Calculated properties

crystal, space group, case, theory, remark, result, measured
IrCu2Al3, "Cmmm, #65", "(010) surface, t_film = 6.3 Å", optB88-vdW, doubtful: it includes the strain energy of another functional's geometry, specific surface energy 1.38 J/m², -
α-cristobalite SiO2, P41212, "(100) surface, 7.6 Å film", PBE, -, specific surface energy 0.52 J/m², SiO2 (phase not stated): mean surface energy 0.287 J/m²
AgCrS2, "R3m, #160", -, LDA, -, calculated E_gap 0.36 eV, -
Ge4SSe2Te, Pm, "neutral S-on-Se antisite (site 1 of 2), 32-atom cell", rev-vdW-DF2, -, mean radial displacement of the defect's first coordination shell (positive outward) -0.089 Å; max. displacement of host atoms 0.108 Å, -
Ta3Hf2MnSb2, "Pm, #6", -, r²SCAN, doubtful: it includes the strain energy of another functional's geometry, excess enthalpy over a mechanical mixture of Pmm2 Ta3Mn3Sb2 and Pmm2 Ta3Hf3Sb2 -27.39 meV atom⁻¹, -
Hf3ZrS8, P2/m, "sheet, 2 layers", HSE06@PBE, -, calculated direct band gap 2.033 eV, -
ScAlN2, "Pmmn, #59", "(010) surface, t_film = 10.9 Å", HSE06, -, EA 2.34 eV, -
Cd2HgS2Te, "P3m1, #156", "(11-20) surface, t_film = 6.4 Å", PW91, -, IP 5.50 eV, -
Al6P5As, "Pmm2, #25", -, HSE06, -, calculated largest eigenvalue gap in the neighborhood of the Fermi level 2.098 eV; calculated E_LUMO − E_HOMO 2.098 eV, -
MgZnO2, "C2/m, #12", "(010) surface, t_film = 7.5 Å", rigid-ion Morse (force field), -, specific surface energy 1.98 J/m², -
Cs3RbH4, "Pm-3m, #221", -, optB88-vdW, -, Debye characteristic temperature from elastic data 167.3 K, -
Zn3SSeTe, "P3m1, #156", "neutral tellurium vacancy, 24-atom cell, μ_i = μ_i(pure element)", PBE, -, defect formation enthalpy ΔH_f 2.57 eV, -
NaBaBi, P-62m, "(10-10) surface, 22.3 Å film", PBEsol, -, mean distance to the closest neighbouring atom 3.352 Å; slab thickness between the outermost nuclei 20.87 Å; minimum atomic pair distance r_min 3.202 Å, -
MnNiP, "Pnma, #62", "(010) surface, t_film = 6.9 Å", PBE, -, "near-Fermi-level density of states (DOS, window half-width ≈ 0.2 eV) 0.750 states/eV per atom; spin polarisation near the Fermi level -29.65 %; largest atomic spin magnetic moment 2.604 μ_B", -
NbW4, "R-3m, #166", "(0001) surface, t_film = 9.3 Å", PBE, -, specific surface energy 3.34 J/m², -
cubic GaP, -, "(110) surface, t_film = 7.8 Å", PET-OMAD-S (machine-learned potential), -, specific surface energy 0.88 J/m², "surface energy 1.9 J/m² (zinc-blende, (110) face)"